lithium niobate (R3c, #161), LiNbO3-type phase, compressed in the [10-10] direction under uniaxial stress conditions; r2SCAN meta-GGA; effective elastic modulus of the slowest sound wave at a compressive strain of 12% 31.1 GPa; effective elastic modulus of the slowest sound wave at a compressive strain of 16% 5.6 GPa
C (Fd-3m), in shear on (001) along [110], other stresses relaxed; r2SCAN meta-GGA (remark: past the first instability in r2SCAN); minimum eigenvalue of the acoustic tensor at 21% shear strain -53.8 GPa